First-principles data

formula & symmetry & system & theory & remark & result & observed \\
\hline
G-phase V₆Ni₁₆Si₇ & - & (100) surface plane & r2SCAN & - & surface energy σ 2.42 J/m² & - \\
Cu2HgSiSe2S2 & C2 & temperature: 600, carriers: electrons, doping: 19 & r2SCAN & - & electron mobility μ_e at 600 K along the second-highest-mobility axis (AMSET) 139 cm²/(V s); fraction of electron scattering due to polar phonons in the pure crystal at 600 K 95 %; electron POP scattering rate at 600 K (undoped crystal) 75.3 per ps; μ_n from AMSET at 600 K and 10¹⁹ electrons/cm³ 95 cm²/(V s); σ (AMSET, n_e = 10¹⁹ cm⁻³, T = 600 K) 153 S/cm; peak n-type thermoelectric power factor S²σ at 600 K along the most favorable axis, from AMSET 4.9 μW/(cm K²) & - \\
SrGa₂Sb₂O₇ & R32 & - & G0W0 with the Bethe-Salpeter equation (from r2SCAN) & - & energy of the lowest-lying direct excitonic state at the G₀W₀+BSE level 4.75 eV; computed exciton binding energy E_b accounted for in the optical band gap 0.90 eV & - \\
LiTi3O6 & C2/m & (110) surface & r2SCAN & - & surface energy σ 0.86 J/m² & - \\
thallium lead zirconium selenide (Tl₂PbZrSe₄) & C2/c & - & r2SCAN with the gap of HSE06, with independent particles & - & 532 nm k value of the film 0.16; refractive index n of the film at 532 nm 4.15 & - \\
chalcopyrite ZnGeSb₂ & - & - & r2SCAN+rVV10 & - & magnetization M 0.00 μB/atom & - \\
yttrium ruthenium boride (YRu₃B₂) & P6/mmm & (213̄0) surface plane & PBEsol & - & surface energy σ 2.57 J/m² & - \\
Hf₃Cu₄Ga₄ intermetallic & Immm & - & r2SCAN & - & cell volume per atom 15.4 Å^3/atom & - \\
SnO2 & Fdd2 & - & r2SCAN & - & formation energy per atom -1.34 eV per atom & SnO2 (rutile, P42/mnm): formation enthalpy = -138.8 kcal/mol \\
Li2IrIn & F-43m & - & r2SCAN & - & magnetization M 0.00 μB/atom & - \\
Sr₆ScAl(BO₃)₆ & R3̄ & - & harmonic phonons in HSE06 (as a correction to r2SCAN's) & - & average vibrational frequency calculated with the HSE06 hybrid functional 490 cm^-1; vibrational zero-point energy (ZPE) with the HSE06 hybrid functional 91.2 meV/atom; minimum phonon frequency over cell-doubling q-points from HSE06 (negative values denote imaginary frequencies) 70 cm^-1; phonon ω_max (HSE06) 1396 cm^-1; one-dimensional root-mean-square displacement of strontium at 0 K (HSE06) 0.0402 Å; HSE06 mean force constant of Sr 115.8 N/m & - \\
Fe₅Co₂ intermetallic & R3̄m & - & r2SCAN, for the best-conducting or the mean polarisation & above a zero of ε1 at 2.27 eV that is too damped to count & ħω_p of the lowest plasmon (most conductive polarisation or polarisation average) 7.06 eV & - \\